Computed values

Formula & Case & Functional & Remark & C 1s binding energy (referenced to the vacuum level of the adsorbate-free surface, calibrated to one measured line) [eV] \\
\hline
hydroxylated (001) surface of monoclinic HfO$_{2}$ with 7.6 bridging OH groups per nm² & C atom (in C5HF6O2; bonded to O and 2 C; one of 2 alike) of reacted hexafluoroacetylacetone (enol) (split into C5HF6O2 (on Hf) and H (on O)), areal coverage of 0.95 per square nanometer & PBEsol ΔSCF on r2SCAN+rVV10 geometries & its lab check passed, but had no case like this; other products may be lower; less sure, as electrons probably drifted into a level that the hole pulls down & 292.42 \\
am-Al$_{2}$O$_{3}$ with a surface OH concentration of 7.2 per nm² & C atom (in C11H24N3Zr; bonded to 3 H and N; one of 6 alike) of reacted ZrCp(NMe2)3 (turned into C11H24N3Zr (with H from the slab, on O)), areal coverage of 0.45 per square nanometer & PBEsol ΔSCF on r2SCAN+rVV10 geometries & its lab check passed, but had no case like this; one small patch, and a learned potential made the glass; the surface is metastable, as it has a lower form; other products may be lower & 290.73 \\